DFT results

compound	symmetry	case	theory	result
BaCaTe4	P4/nbm	at 300 K	r²SCAN+rVV10	phonon thermal conductivity along the a axis 1.5 W m-1 K-1; lattice thermal conductivity along the b axis 1.5 W m-1 K-1; κ_L,c 1.2 W m-1 K-1
La2ReO5	I4/m	at 600 K	r2SCAN	lattice thermal conductivity 3.2 W m-1 K-1; κ_L (isotopically pure) 3.2 W m-1 K-1; lattice thermal conductivity at a grain size of 100 nm 2.4 W m-1 K-1; thermal diffusivity of the lattice 1.2 mm²/s; heat capacity at constant volume (C_v) 2.59 MJ/(m³ K); anharmonic phonon linewidth as a percentage of phonon frequency (weighted by heat capacity) 5.8